Crystal & Case & Functional & Energy difference ΔE with respect to the unstrained lattice [meV atom⁻¹] & Tension-positive uniaxial stress [GPa] \\
\hline
murdochite-type Mg6MnO8 & ε_[001] = -0.5%, uniaxial & PET-OMat-S (machine-learned potential) & 0.165 & -1.045 \\